## tetradymite (Bi2Te2S) [R-3m]
optB86b-vdW results
energy of formation: -0.30 eV/atom